{"formula": "PtGaAl₄(110) surface", "sg": "No. 141", "case": "film thickness 6.3 Å", "xc": "LDA", "work function Φ [eV]": 4.59}
{"formula": "NbFe₄B₂", "case": "thin (100)-oriented layer, film thickness ~8 Å, plane indexed on the ordered lattice, Co replacing the outermost Fe atoms", "xc": "r2SCAN", "remark": "doubtful", "work function Φ [eV]": 4.65}
{"formula": "Co₂NiTe₆", "sg": "No. 162", "case": "ultrathin sheet, number of layers: 2", "xc": "HSE06", "remark": "doubtful", "work function Φ [eV]": 5.09}
{"formula": "NbMo₂S₂Se₄", "sg": "No. 8", "case": "ultrathin sheet, layer number N = 1", "xc": "HSE12s", "work function Φ [eV]": 5.77}
{"formula": "Ti₄CrN₅(110) surface", "sg": "No. 139", "case": "film thickness 8.4 Å", "xc": "r2SCAN", "remark": "not the ground state", "work function Φ [eV]": 2.98}
{"formula": "PrCuSb₂(100) surface", "sg": "No. 129", "case": "film thickness 4.3 Å", "xc": "PBEsol+SOC", "work function Φ [eV]": 3.76}
{"formula": "Mg₂Sc₆O(111) surface", "sg": "No. 225", "case": "film thickness 20.8 Å", "xc": "MVS", "work function Φ [eV]": 4.08}
{"formula": "IrPdZnSn", "sg": "I-4m2", "case": "(100) surface, 12.4 Å film", "xc": "LDA", "work function Φ [eV]": 4.54}
{"formula": "rutile VO₂(110) surface", "case": "film thickness 6.4 Å", "xc": "PBEsol+SOC", "work function Φ [eV]": 5.32, "experimental value": "VO2 (P21/c): work function = 4.81 eV"}
{"formula": "Ti₂Pd₅(001) surface", "sg": "No. 15", "case": "film thickness 10.6 Å", "xc": "PBEsol", "work function Φ [eV]": 4.16}
{"formula": "Sr2Rh", "sg": "Fm-3m", "case": "(110) surface, 10.2 Å film", "xc": "optB88-vdW", "work function Φ [eV]": 1.80}
{"formula": "Bi", "sg": "P63/mmc", "case": "(10-11) surface, 7.7 Å film", "xc": "LDA", "work function Φ [eV]": 4.53, "experimental value": "Bi (R-3m): work function = 4.22 eV (relatively uncertain, photoemission)"}